Simulation summary

La6MgGe2S14 [P3], at 300 K by r2SCAN meta-GGA -> 50% thermal conductivity accumulation frequency at 100 nm grain size 44 cm⁻¹, 90% thermal conductivity accumulation frequency at 100 nm grain size 95 cm⁻¹
ZnNiF5 [C2/c] by r2SCAN+U -> phonon cutoff frequency 673 cm⁻¹, frequency of the highest longitudinal optical (LO) mode at the Γ point 672 cm⁻¹, ⟨ω_ph⟩ 287 cm⁻¹, Debye temperature θ_D from the average phonon frequency 550 K, widest phononic band gap 16 cm⁻¹, phonon zero-point energy E_ZP 53.3 meV/atom